{"compound": "ordered Ta5Ge1.5Si1.5", "space_group": "Fmm2", "method": "DFT (r2SCAN)", "length of lattice vector a [Å]": 9.303, "cell parameter along the b axis [Å]": 11.98, "cell length c [Å]": 9.301, "theoretical density [g cm⁻³]": 13.53, "average distance from each atom to its closest neighbor [Å]": 2.597, "shortest Ta–neighbor distance in the first coordination shell [Å]": 2.552}
{"compound": "GeSi2", "space_group": "C2/c", "system": "ε_biax = -3.6% in the (001) plane, all other strains zero", "method": "Tersoff (force field)", "elastic strain energy [meV atom⁻¹]": 41.10, "average in-plane stress (tensile positive) [GPa]": -9.432}
{"compound": "ordered SrHf0.5Ti0.5O3", "space_group": "I4/m", "method": "DFT (r2SCAN)", "remark": "doubtful", "effective mass of electrons [m0]": 0.83}
{"compound": "ordered Ge0.25Si0.75", "space_group": "P-4m2", "method": "GW (G₀W₀@LDA)", "calculated band-gap energy [eV]": 0.90}
{"compound": "AgBaF3", "space_group": "Pm-3m", "method": "HSE06@PBE", "calculated band-gap energy [eV]": 1.95}
{"compound": "CdHg4Te5", "space_group": "I-4m2", "system": "+1.5% biaxial strain in the (100) plane", "method": "Stillinger-Weber (force field)", "volume [Å^3/atom]": 34.3}
{"compound": "MoAl5", "space_group": "P6322", "system": "uniaxial strain ∥ [0001]: -2%", "method": "DFT (r2SCAN)", "calculated band-gap energy [eV]": 0.00}
{"compound": "Pb4Sb2S5Te2", "space_group": "R-3m", "system": "-1.6% uniaxial strain along [1-100]", "method": "DFT (r2SCAN)", "effective mass of electrons [m0]": 0.13}
{"compound": "Fe2NiPtB4", "space_group": "Pm", "system": "under biaxial strain of -3% in the (001) plane", "method": "SevenNet-l3i5 (machine-learned potential)", "elastic strain energy [meV atom⁻¹]": 18.52, "average in-plane stress (tensile positive) [GPa]": -5.324}
{"compound": "Mn4BO7", "space_group": "P63", "method": "PBE+U", "largest atomic spin magnetic moment [μ_B]": 4.460}
{"compound": "Ca2Co3Si4", "space_group": "Ibam", "method": "DFT-PBE", "length of lattice vector a [Å]": 9.712, "cell parameter along the b axis [Å]": 11.13, "cell length c [Å]": 5.409}
{"compound": "stannite Cu2HgGeS4", "space_group": "I-42m", "system": "under biaxial strain of +1.5% in the (001) plane", "method": "optB88-vdW", "calculated band-gap energy [eV]": 0.00, "measured": "unstrained Cu2HgGeS4 (high-temperature orthorhombic, Pmn21): band gap 1.6 eV"}